Simulation summary

| Crystal | Space group | Case | Functional | Result |
|---|---|---|---|---|
| Li8CrO6 | P63cm | - | r²SCAN | bulk modulus 81 GPa |
| spinel Tm2MgS4 | - | - | r²SCAN | volume 24 Å³/atom |
| O5 Si1 V2 (001) | I41/amd | - | the study of adsorption in HSE06+D4 (starting from r²SCAN's structures) | adsorption energy of OH by HSE06+D4 -1.16 eV |
| Nb2 Ni1 Si2 | C2/m | - | r²SCAN | shear modulus 115 GPa; Young's modulus 292 GPa |
| Pd3 Se8 (21-31) | R-3 | - | r²SCAN+rVV10 | surface energy 0.6 J/m2 |
| NaH2AsO4·H2O | P21/m | - | r²SCAN+rVV10 | bulk modulus 37 GPa |
| C12 Cd11 K1 N24 | C2/m | - | B3LYP | calculated band gap 0.0 eV |
| Cu1 In12 O28 V3 | P1 | - | r²SCAN | net moment 0.0 μB/atom |
| CrTe5 | P-1 | - | r²SCAN+rVV10 | density 6.15 g/cm³; energy above competing phases 119 meV/atom; cohesive energy 2.78 eV/atom; states at Fermi level 0.19 per eV per atom |
| Fe5CoGe6 | P2/m | (10-1) surface | r²SCAN | surface energy 1.4 J/m2 |
| I2 Sb1 Sc2 | R-3m | - | r²SCAN+rVV10 | density 5.11 g/cm³; energy above competing phases -33 meV/atom; cohesive energy 4.12 eV/atom; states at Fermi level 0.37 per eV per atom |
| B1 K2 Na1 P2 | C2/m | - | an optimally tuned hybrid | calculated band gap 3.2 eV |
| 1T-HfS2 | P-3m1 | - | optB86b-vdW | barrier to sliding 2.53 meV/Å² |
| TiSnO4 | P21212 | - | HSE06 | energy of formation -2.4 eV/atom |
| Ge1 In2 S1 | I-42d | - | r²SCAN+rVV10 | energy of formation -0.3 eV/atom |
| Mn1 N16 Pt7 | R-3 | - | r²SCAN | density 12.29 g/cm³; energy above competing phases 396 meV/atom; cohesive energy 4.69 eV/atom |